Simulation summary

Formula & Case & Functional & Remark & Change in work function on coating [eV] \\
\hline
bare Cu(100) substrate & ordered monolayer of the amine C8H19N (R-NH2 → RNH2*, R = octyl), 4.51 molecules/nm², 2 per cell & BEEF-vdW on rev-vdW-DF2 geometries & this kind of calculation missed its lab check; such changes were mostly too negative; not every molecule is bonded to the surface & -1.59 \\